## Co₂MoVSb₄ (P6̄m2)
PET-OMat-S (machine-learned potential) results
remark: without LO-TO splitting
top zone-centre optical mode: 258 cm-1

## CoNiCu (Imm2)
SevenNet-l3i5 (machine-learned potential) results
remark: without LO-TO splitting
top zone-centre optical mode: 263 cm-1

## AlGa₂As₃ (P3m1)
DFT (r2SCAN) results
remark: without LO-TO splitting
top zone-centre optical mode: 371 cm-1

## Cu₂InAlO₄ (P3̄m1)
DFT (PBE) results
remark: without LO-TO splitting
top zone-centre optical mode: 718 cm-1